When cubic BeWO4 in F-43m is calculated with r2SCAN, the elastic shear modulus is 31 GPa and the E-modulus is 82 GPa. When monoclinic CaMn2O4 in P2_1/m is calculated with r2SCAN+U+rVV10, the crystallographic density D_x is 4.73 g/cc and the ΔE vs. competing phases is 30 meV per atom. In the lab, CaMn2O4 (marokite, Pbcm) shows a density of 4.63 g/cm³ (single crystal, X-ray density). We ran r2SCAN+U on tetragonal Ag2MnI4 in I-42m and found that its mean atomic volume is 38 Å^3/atom. When Ba2Co3O8 in P-1 is calculated with r2SCAN+U (remark: the magnetic order is undecided), the magnetic moment per atom is 0.2 Bohr magnetons per atom.